Computed values

Task: estimate the RPBE on rescaled r2SCAN geometries result for F migration by the interstitial mechanism in RuO2 [P42/mnm] (remark: not checked against measurements; run without spin, though r2SCAN would give the crystal moments; an unconverged hop may be higher; a lower path may have been missed).
Answer: migration barrier for 3D diffusion without ZPE correction 0.76 eV and ZPE-corrected 3D migration barrier (ZPE from r2SCAN) 0.74 eV

Q: What does PBEsol on rescaled r2SCAN geometries give for migration of the S interstitial in TiSi [No. 62] (remark: not checked against measurements)?
A: The migration barrier for 3D diffusion without ZPE correction is 2.30 eV and the ZPE-corrected 3D migration barrier (ZPE from r2SCAN) is 2.28 eV.

Q: What does r2SCAN+rVV10 on rescaled r2SCAN geometries give for migration of the C interstitial in Re [No. 194] (remark: the same calculation in r2SCAN missed its lab check on diffusivities)?
A: The migration barrier for 3D diffusion without ZPE correction is 2.93 eV and the ZPE-corrected 3D migration barrier (ZPE from r2SCAN) is 2.89 eV.

Q: What does RPBE on rescaled r2SCAN geometries give for He migration by the interstitial mechanism in RhSi [Pnma] (on the way He takes a site of Si and pushes that atom out) (remark: not checked against measurements)?
A: The migration barrier for 3D diffusion without ZPE correction is 1.18 eV and the ZPE-corrected 3D migration barrier (ZPE from r2SCAN) is 1.12 eV.

Task: estimate the r2SCAN+rVV10 on rescaled r2SCAN geometries result for migration of the F interstitial in Nb4N3 [No. 139] (at rest F takes a site of N and pushes that atom out) (remark: not checked against measurements; the lowest interstitial has a host atom off its site, which may take a high barrier to reach).
Answer: migration barrier for 3D diffusion without ZPE correction 3.20 eV and ZPE-corrected 3D migration barrier (ZPE from r2SCAN) 3.22 eV

Task: estimate the RPBE on rescaled r2SCAN geometries result for migration of the N interstitial in V2AlC [No. 194] (remark: not checked against measurements).
Answer: migration barrier for 3D diffusion without ZPE correction 3.58 eV and ZPE-corrected 3D migration barrier (ZPE from r2SCAN) 3.57 eV

Task: estimate the RPBE on rescaled r2SCAN geometries result for P migration by the interstitial mechanism in W [Pm-3n] (remark: not checked against measurements).
Answer: migration barrier for 3D diffusion without ZPE correction 0.48 eV and ZPE-corrected 3D migration barrier (ZPE from r2SCAN) 0.46 eV

Task: estimate the PBEsol on rescaled r2SCAN geometries result for migration of the Ar interstitial in Ta2N [No. 162] (remark: not checked against measurements; the lowest interstitial has a host atom off its site, which may take a high barrier to reach; in the undisturbed crystal it would dissolve less, bind to vacancies more strongly and perhaps move faster; the small cell strains the saddle, raising its energy).
Answer: migration barrier for 3D diffusion without ZPE correction 1.38 eV and ZPE-corrected 3D migration barrier (ZPE from r2SCAN) 1.38 eV

Q: What does PBEsol on rescaled r2SCAN geometries give for migration of the Br interstitial in WN [No. 221] (at rest Br takes a site of N and pushes that atom out) (remark: not checked against measurements; the lowest interstitial has a host atom off its site, which may take a high barrier to reach; in the undisturbed crystal it would dissolve less, bind to vacancies much more strongly and perhaps move faster; the small cell strains the interstitial, raising its energy; a lower path may have been missed)?
A: The migration barrier for 3D diffusion without ZPE correction is 4.42 eV and the ZPE-corrected 3D migration barrier (ZPE from r2SCAN) is 4.42 eV.

Q: What does r2SCAN+rVV10 on rescaled r2SCAN geometries give for migration of the Cl interstitial in Ta2C [No. 164] (at rest Cl takes a site of C and pushes that atom out) (remark: not checked against measurements; the lowest interstitial has a host atom off its site, which may take a high barrier to reach; in the undisturbed crystal it would dissolve less, bind to vacancies more strongly and perhaps move faster; one hop wasn't confirmed by a DFT saddle, so a barrier may be higher; reaching this path from the most stable site may cost more)?
A: The migration barrier for 3D diffusion without ZPE correction is 3.77 eV and the ZPE-corrected 3D migration barrier (ZPE from r2SCAN) is 3.76 eV.

Task: estimate the PBEsol on rescaled r2SCAN geometries result for C migration by the interstitial mechanism in Ta [P42/mnm] (remark: the same calculation in r2SCAN missed its lab check on diffusivities).
Answer: migration barrier for 3D diffusion without ZPE correction 1.06 eV and ZPE-corrected 3D migration barrier (ZPE from r2SCAN) 1.04 eV

Task: estimate the RPBE on rescaled r2SCAN geometries result for C migration by the interstitial mechanism in CoTi [Pm-3m] (remark: not checked against measurements; run without spin, though r2SCAN and PBEsol would make the crystal ferromagnetic; the whole cell distorts at a saddle, so it may depend much on the cell's size; reaching this path from the most stable site may cost more).
Answer: migration barrier for 3D diffusion without ZPE correction 1.81 eV and ZPE-corrected 3D migration barrier (ZPE from r2SCAN) 1.76 eV

Task: estimate the RPBE on rescaled r2SCAN geometries result for migration of the Cl interstitial in HfN [No. 225] (at rest Cl takes a site of N and pushes that atom out) (remark: not checked against measurements; the small cell strains the interstitial, raising its energy; the small cell strains the saddle, raising its energy).
Answer: migration barrier for 3D diffusion without ZPE correction 1.74 eV and ZPE-corrected 3D migration barrier (ZPE from r2SCAN) 1.74 eV

Q: What does r2SCAN+rVV10 on rescaled r2SCAN geometries give for migration of the F interstitial in CoSi2 [No. 225] (remark: not checked against measurements; reaching this path from the most stable site may cost more)?
A: The migration barrier for 3D diffusion without ZPE correction is 1.63 eV and the ZPE-corrected 3D migration barrier (ZPE from r2SCAN) is 1.64 eV.

Q: What does PBEsol on rescaled RPBE geometries give for S migration by the interstitial mechanism in Co [Fm-3m] (ferromagnetic) (remark: not checked against measurements)?
A: The migration barrier for 3D diffusion without ZPE correction is 1.41 eV and the 3D diffusion barrier with RPBE zero-point correction is 1.39 eV.

Task: estimate the r2SCAN+rVV10 on rescaled r2SCAN geometries result for migration of the F interstitial in Ti2AlC [No. 194] (remark: not checked against measurements).
Answer: migration barrier for 3D diffusion without ZPE correction 5.26 eV and ZPE-corrected 3D migration barrier (ZPE from r2SCAN) 5.27 eV